First-principles data

When CCCCC adsorbed on Ir(111) is calculated with rev-vdW-DF2, the d(C_ads–Ir_surf), shortest is 1.99 angstrom and the length of the longest C-C bond within the adsorbed species is 1.35 angstrom.